First-principles data

- Si36N22C28H54 model of a-SiCN:H at 39 at% H, reaction Si-C + H2O → Si-OH + H-C of one molecule with one Si-C bond, for one 1.92 Å Si–C bond selected for low transition-state energy, attacked Si coordinated by 2 N and 2 C, leaving C by 1 H and 3 Si, at 93°, 102° and 146° to the breaking bond: transition-state theory on r2SCAN+rVV10 (remark: not checked against measurements; the glass is a bond-switching model; no tunnelling or back reaction) lg A at 25 °C (prefactor A in s⁻¹, incl. ZPVE contribution) 11.8, log₁₀ of the elementary-step rate constant in s⁻¹ once the molecule has reached the bond, at 400 °C 3.8, log10 of the number of reactions per bond per second at 400 °C when equilibrated with the gas at 1 bar 1.5, lg A at 400 °C (prefactor A in s⁻¹, incl. ZPVE contribution) 10.8, log₁₀ of the elementary-step rate constant in s⁻¹ once the molecule has reached the bond, at 900 °C 6.4, log10 of the number of reactions per bond per second at 900 °C when equilibrated with the gas at 1 bar 3.2
- porous organosilicate glass (SiCOH) with a CH3:Si ratio of 2:3 (Si27C18O45H54 model), reaction Si-O + H2 → Si-H + H-O of one molecule with one Si-O bond, representative scissile bond of 1.61 Å, attacked Si center 4-fold coordinated by O, departing O 2-fold by Si with a bond angle of 143°: transition-state theory on r2SCAN+rVV10 (remark: not checked against measurements; the glass is a bond-switching model; no tunnelling or back reaction) lg A at 25 °C (prefactor A in s⁻¹, incl. ZPVE contribution) 8.5, log₁₀ of the elementary-step rate constant in s⁻¹ once the molecule has reached the bond, at 400 °C -12.1, log10 of the number of reactions per bond per second at 400 °C when equilibrated with the gas at 1 bar -14.0, lg A at 400 °C (prefactor A in s⁻¹, incl. ZPVE contribution) 8.5, log₁₀ of the elementary-step rate constant in s⁻¹ once the molecule has reached the bond, at 900 °C -3.4, log10 of the number of reactions per bond per second at 900 °C when equilibrated with the gas at 1 bar -5.2
- amorphous SiO2 of ordinary density, built by bond switching, reaction Si-O + H2O → Si-OH + H-O of one molecule with one Si-O bond, at one 1.62 Å bond picked as typical, with the attacked Si bonded to 4 O, and the leaving O to 2 Si at an angle of 157° to the bond: transition-state theory on r2SCAN+rVV10 (remark: not checked against measurements; the glass is a bond-switching model; rough, as the saddle's unstable mode wasn't resolved; no tunnelling or back reaction) lg A at 25 °C (prefactor A in s⁻¹, incl. ZPVE contribution) 12.4, log₁₀ of the elementary-step rate constant in s⁻¹ once the molecule has reached the bond, at 400 °C -3.1, log10 of the number of reactions per bond per second at 400 °C when equilibrated with the gas at 1 bar -7.5, lg A at 400 °C (prefactor A in s⁻¹, incl. ZPVE contribution) 11.8, log₁₀ of the elementary-step rate constant in s⁻¹ once the molecule has reached the bond, at 900 °C 3.0, log10 of the number of reactions per bond per second at 900 °C when equilibrated with the gas at 1 bar -2.2
- hydrogenated amorphous silicon carbide (a-SiC:H, 42 at.% H, Si40C44H60 cell), reaction Si-H + NH3 → Si-NH2 + H2 of one molecule with one Si-H bond, for one reaction site picked to give a low-energy product, where H bonded to 1 Si is displaced from Si bonded to 1 H and 3 C, breaking a 1.5 Å bond: transition-state theory on r2SCAN+rVV10 (remark: not checked against measurements; the glass is a bond-switching model; other bonds change too; includes the molecule's move from another atom, where it may react more easily; no tunnelling or back reaction) lg A at 25 °C (prefactor A in s⁻¹, incl. ZPVE contribution) 15.3, log₁₀ of the elementary-step rate constant in s⁻¹ once the molecule has reached the bond, at 400 °C 5.5, lg A at 400 °C (prefactor A in s⁻¹, incl. ZPVE contribution) 14.0, log₁₀ of the elementary-step rate constant in s⁻¹ once the molecule has reached the bond, at 900 °C 8.8, lg A at 900 °C (prefactor A in s⁻¹, incl. ZPVE contribution) 13.7
- fluorosilicate glass (SiOF) with 7% F (modelled as Si36F8O68), reaction Si-O + H2O → Si-OH + H-O of one molecule with one Si-O bond, at one 1.62 Å bond picked as typical, with the attacked Si bonded to 4 O, and the leaving O to 2 Si at an angle of 135° to the bond: transition-state theory on r2SCAN+rVV10 (remark: not checked against measurements; the glass is a bond-switching model; no tunnelling or back reaction) lg A at 900 °C (prefactor A in s⁻¹, incl. ZPVE contribution) 11.7
- organosilicate glass (SiCOH) with 25% of its bridges as Si-CH2-Si (Si32C16O48H32 model), reaction Si-C + H2O → Si-OH + H-C of one molecule with one Si-C bond, for one 1.87 Å Si–C bond selected for low product energy, attacked Si coordinated by 2 O and 2 C, leaving C by 2 H and 2 Si, at 107°, 111° and 116° to the breaking bond: transition-state theory on r2SCAN+rVV10 (remark: not checked against measurements; the glass is a bond-switching model; no tunnelling or back reaction) lg A at 25 °C (prefactor A in s⁻¹, incl. ZPVE contribution) 13.5, log₁₀ of the elementary-step rate constant in s⁻¹ once the molecule has reached the bond, at 400 °C -4.4, log10 of the number of reactions per bond per second at 400 °C when equilibrated with the gas at 1 bar -7.3, lg A at 400 °C (prefactor A in s⁻¹, incl. ZPVE contribution) 12.2, log₁₀ of the elementary-step rate constant in s⁻¹ once the molecule has reached the bond, at 900 °C 2.3, log10 of the number of reactions per bond per second at 900 °C when equilibrated with the gas at 1 bar -1.8
- amorphous Si28B24N54C8H10 cell representing SiBCN with 8 at.% H, reaction B-N + HF → B-F + H-N of one molecule with one B-N bond, representative site, bond length 1.51 Å, first shell of attacked B: 2 N + 1 C, first shell of leaving N: 1 B + 2 Si at 124° and 140° to the bond: transition-state theory on r2SCAN+rVV10 (remark: not checked against measurements; the glass is a bond-switching model; the attacked bond doesn't fully break; no tunnelling or back reaction) lg A at 25 °C (prefactor A in s⁻¹, incl. ZPVE contribution) 14.6, lg A at 400 °C (prefactor A in s⁻¹, incl. ZPVE contribution) 13.7, lg A at 900 °C (prefactor A in s⁻¹, incl. ZPVE contribution) 13.5